{"compound": "amorphous SiO₂ with 4.1 OH/nm²", "system": "reaction O-H* + HfCl4 → O-HfCl3* + HCl at a full inhibitor layer of (dimethylamino)dimethyl(3,3,3-trifluoropropyl)silane (bound by SiMe2(C2H4CF3)(NMe2) + H* → SiC5H10F3* + C2H7N; 2.1 per nm²), less one molecule per cell,, surface cell area 1.45 nm², p = 10 Pa", "method": "transition-state theory on r²SCAN+rVV10", "remark": "not checked against measurements; one patch of a glass that a learned potential made; the slab has a lower form; with estimated vibrations", "log10 of the desorption rate constant of the gaseous product in s⁻¹ at 250 °C": 12.3, "log10 of the reaction probability per impingement at T = 250 °C": -1.6}